Calculated properties

r2SCAN meta-GGA predicts that Sr2Pd3InSn4 in P-4m2, #115 has a V/N of 24.2 Å³ per atom.
r2SCAN meta-GGA predicts that Ba5Nb2O10 in Cmc21, #36 has a V/N of 17.1 Å³ per atom.
HSE06 hybrid DFT predicts that NaZnPO4 in I-4, #82 has a calculated E_gap of 6.00 eV.
r²SCAN+rVV10 gives ScPuBr5 in P21/m an electron density-of-states effective mass of 3.2 mₑ, an electron effective density of states (Nc) at 300 K of 1.5e+20 per cm³, an energy separation to the next conduction band of the same spin of 0.03 eV, an energy separation to the opposite-spin conduction band minimum of 0.39 eV, a hole effective mass of 5.0 mₑ and a DOS effective mass m*_DOS (holes) of 3.1 mₑ.